DFT results

monoclinic Ga$_{2}$Al$_{2}$GeAs$_{2}$Se (space group C2) by DFT (PBEsol) => formation energy -0.33 eV per atom
LiAlH2 (space group Cmcm) by DFT (LDA) (remark: doubtful: it includes the strain energy of another functional's geometry) => formation energy -0.13 eV per atom